## amorphous InGaZnO4 of low density (4.75 g/cm³), In atom (neighbours O at 2.05, 2.09, 2.10 and 2.16 Å; H at 2.25 Å; nearest metal Ga at 3.23 Å; 2.25 Å from the defect) at an O vacancy holding one H (charge 0; as H on metal; the missing O was bonded to 2 In and 1 Ga; nearest metals Ga at 1.6 Å, In at 2.3 Å, In at 3.2 Å, Ga at 3.3 Å and In at 3.6 Å)
LAK on r2SCAN geometries results
remark: not checked against measurements; a learned potential made the glass; the isotropic part lacks core polarization; this form is never the stable one in HSE06
isotropic ¹¹⁵In hyperfine coupling: 267 MHz
principal ¹¹⁵In hyperfine value (smallest in size): 260 MHz
principal ¹¹⁵In hyperfine value (middle in size): 260 MHz
principal ¹¹⁵In hyperfine value (largest in size): 280 MHz